First-principles data

With EV93, we obtain for TlCdBiCl6 in P312 an ε∞ (isotropic average) of 3.312, a direction-averaged n(0) of 1.820 and a signed birefringence (nε − nω) of -0.077.
Calculations on Ca2AuCu in Amm2 with DFT (LDA) yield an enthalpy of formation of -0.49 eV per atom.
Calculations on CsAlSeS in Ama2 (+0.5% uniaxial strain along [001]) with DFT (r2SCAN) yield an E(ε) − E(0) of 0.030 meV/atom and a σ_uniaxial (tensile > 0) of 0.053 GPa.
Calculations on HfZr3O in Pm-3m with BEEF-vdW yield an average volume per atom of 18.9 Å3/atom.
With hybrid DFT (HSE06), we obtain for ScAl2CNO in R-3m (-3% uniaxial strain along [11-20]) an average volume per atom of 10.9 Å3/atom.
Calculations on V4InSiC2 in P-6m2 with MACE-MPA-0 (machine-learned potential) yield a frequency of the lowest Γ-point optical mode (negative values denote imaginary frequencies) of 66.63 cm^-1.
With PET-OMAD-S (machine-learned potential), we obtain for Cu3NbSeTe3 in R3m a frequency of the lowest Γ-point optical mode (negative values denote imaginary frequencies) of 56.93 cm^-1.
Calculations on CuInSn in R-3m with PET-MAD-S 1.6 (machine-learned potential) (remark: without LO-TO splitting) yield a highest-frequency Γ mode without LO–TO splitting of 152 cm^-1.
Calculations on Mg2KInS4 in I-42m with r2SCAN+D4 yield a static dielectric constant ε0 of 7.6.
With r2SCAN+SOC, we obtain for B3AlAsSb3 in P3m1 a calculated band gap of 0.00 eV.
With DFT (r2SCAN), we obtain for Ta2Ti2CN in Imm2 a density of states within about 0.2 eV of the Fermi energy of 0.461 states/eV per atom, a direction-averaged ωp of 3.220 eV and a direction-averaged ρλ of 17.69 10⁻¹⁶ Ω m².
Calculations on Sr2CdSi in Amm2 with DFT-PBEsol (remark: doubtful) yield an electron-phonon mass enhancement parameter λ of 0.301 and an electron mean free path (EMFP) at 300 K of 3.952 nm.
Calculations on Heusler HfPd2Sn with MACE-MPA-0 (machine-learned potential) yield an enthalpy of formation of -0.71 eV per atom.
Calculations on CoPdAg2In in P3m1 (+1.6% biaxial strain in the (0001) plane) with PBEsol+SOC yield a density of states within about 0.2 eV of the Fermi energy of 1.036 states/eV per atom, a maximum spin magnetic moment on a single atom of 1.881 Bohr magnetons and a magnitude of the largest atomic orbital magnetic moment of 0.182 Bohr magnetons.
Calculations on chromium diarsenide (CrAs2) in P-6m2 with PET-OMat-S+D3(BJ) (machine-learned potential) (remark: without LO-TO splitting) yield a highest-frequency Γ mode without LO–TO splitting of 353 cm^-1.
With HSE06+BSE, we obtain for CaO2 in Pna21 (-2% biaxial strain in the (001) plane) an Eb (lowest direct exciton) of 2.531 eV, an optical gap (lowest bright exciton) of 5.122 eV and a n(589 nm) with excitonic effects of 1.873. Measurements on unstrained CaO2 (tetragonal, I4/mmm) find a refractive index of 1.895 (at 589 nm).
Calculations on Sn3Ge4C in P3m1 (at 6 GPa) with HISS yield a density of states within about 0.2 eV of the Fermi energy of 0.069 states/eV per atom.
With hybrid DFT (HSE06), we obtain for Sc2YN3 in P21/m (remark: doubtful) a me* of 0.25 mₑ.
Calculations on aluminum tantalate (AlTaO4) in Cmmm with hybrid DFT (HSE06) (remark: without LO-TO splitting) yield a highest-frequency Γ mode without LO–TO splitting of 868 cm^-1.
With HISS, we obtain for TiPdIn in Cmcm a density of states within about 0.2 eV of the Fermi energy of 0.346 states/eV per atom, a spin polarization near the Fermi level of 14.81 % and a maximum spin magnetic moment on a single atom of 0.872 Bohr magnetons.
Calculations on chromium monogermanide (CrGe) in P213 (+1.5% biaxial strain in the (001) plane, other dimensions held) with MACE-MPA-0 (machine-learned potential) yield a frequency of the lowest Γ-point optical mode (negative values denote imaginary frequencies) of 103.4 cm^-1.
Calculations on LaCuPdIn in R3m (on the lattice of LaPtPdIn) with DFT-PBEsol yield a density of states within about 0.2 eV of the Fermi energy of 0.731 states/eV per atom, a mean carrier speed at the Fermi energy of 4.366 10⁵ m/s, a direction-averaged ωp of 4.787 eV, a bare in-plane plasma frequency ωp,ab of 5.463 eV, a c-axis Drude plasma frequency of 3.010 eV and a direction-averaged ρλ of 11.90 10⁻¹⁶ Ω m².
Calculations on Y2NBr3 in C2/m with DFT-PBEsol yield a static dielectric constant ε0 of 8.1.
With MACE-MPA-0 (machine-learned potential), we obtain for ScPtCuIn in F-43m an enthalpy of formation of -0.65 eV per atom.